Calculated properties

A C atom (bonded to 2 H and 2 C; one of 2 alike) of intact adsorbed Ru(EtCp)2 on clean (001)-oriented monoclinic HfO$_{2}$ surface (θ = 0.95 nm⁻²) was studied in r²SCAN on r²SCAN+rVV10 geometries (remark: the surface is metastable, as it has a lower form; partly dissociated, with a bond stretched by over 18%; a bond of the surface opens), where its Bader charge of C (ground state) equals 0.12 e, its Bader charge of C (with the core hole, counting its charge) equals -1.08 e, its adsorbate's gain of Bader electrons with the core hole (which overstates the charge transfer) equals 0.15 and its range of the initial-state C 1s shifts over the like atoms (highest less lowest) equals 0.34 eV.